{"compound": "Nb2RuPt", "space_group": "P4/mmm", "system": "(110) surface, 6.0 Å film", "method": "PBEsol", "density of states within about 0.2 eV of the Fermi level [states/eV per atom]": 1.055}
{"compound": "MnP-type platinum monogermanide", "space_group": "Pnma, orthorhombic", "system": "(100) surface, slab thickness = 8.7 Å", "method": "rSCAN", "density of states within about 0.2 eV of the Fermi level [states/eV per atom]": 0.412}
{"compound": "ReCoB", "system": "(100)-oriented film, ca. 8 Å thick, outermost cobalt exchanged for platinum", "method": "LDA", "density of states within about 0.2 eV of the Fermi level [states/eV per atom]": 0.700}
{"compound": "3C-silver", "system": "(001) surface, slab thickness = 6.2 Å", "method": "SCC-DFTB (tight binding)", "density of states within about 0.2 eV of the Fermi level [states/eV per atom]": 0.425}